Simulation summary

According to optB86b-vdW, 4-layer WSe₂ with AbA CaC AcA CbC stacking (sites lettered from the bottom, anions in capitals) (remark: not checked against measurements; sensitive to the choice of valence shells) has an interlayer binding energy (per interface) of 24.99 meV/Å². According to optB86b-vdW, a 6-layer stack of WS2 in AbA BcB CaC AbA BcB CaC stacking (sites lettered from the bottom, anions in capitals) (remark: not checked against measurements; this method probably binds layers somewhat too strongly) has an interlayer binding energy (per interface) of 25.14 meV/Å².